DFT results

* Sr$_2$Zn$_3$O$_5$ in Immm, #71: r2SCAN formation energy from the elements -2.10 eV atom⁻¹
* Sc$_6$As$_5$Se in C2/m, #12: r2SCAN formation energy from the elements -1.67 eV atom⁻¹
* MgNiGe in Pnma, #62: r2SCAN formation energy from the elements -0.36 eV atom⁻¹
* BaYCuTe3 in Cmcm: HSE06 formation energy from the elements -1.50 eV atom⁻¹
* Zr$_5$Ge$_3$ in P6$_3$/mcm, #193: r2SCAN formation energy from the elements -0.88 eV atom⁻¹
* low-temperature germanium disulfide in Fdd2, #43: r²SCAN+rVV10 formation energy from the elements -0.39 eV atom⁻¹ [lab value: GeS2 (phase not stated): formation enthalpy = -125.4 kJ/mol (298 K)]
* ZrTiAl in P6$_3$/mmc, #194: r2SCAN formation energy from the elements -0.37 eV atom⁻¹
* PrPa$_{15}$N$_{16}$ in Im$\bar{3}$m, #229: PBEsol formation energy from the elements -1.73 eV atom⁻¹
* Cu$_8$ScGa$_7$O$_{16}$ in C2/m, #12: r2SCAN formation energy from the elements -1.63 eV atom⁻¹
* Er3SbTe2 in Immm: r2SCAN formation energy from the elements -1.43 eV atom⁻¹
* In$_{32}$As$_{32}$F in R3m, #160, without spin polarization: r2SCAN formation energy from the elements -0.19 eV atom⁻¹
* Fe$_4$Rh$_3$ in R$\bar{3}$m, #166: r2SCAN formation energy from the elements -0.04 eV atom⁻¹
* Sc2OsSn in Fm-3m: r²SCAN+rVV10 formation energy from the elements -0.48 eV atom⁻¹
* Ca$_4$RhZr$_4$Ge$_7$O$_{28}$ in P1, #1: r2SCAN formation energy from the elements -2.56 eV atom⁻¹
* Y$_2$Co$_3$Si$_5$ in C2/c, #15: r2SCAN formation energy from the elements -0.71 eV atom⁻¹
* Hg$_8$Cd$_3$VTe$_{12}$ in P1, #1: r²SCAN+rVV10 formation energy from the elements -0.24 eV atom⁻¹